Simulation summary

Task: estimate the r2SCAN+rVV10 result for lutetium(III) chloride (LuCl₃) (space group #12).
Answer: volume 28.2 Å^3/atom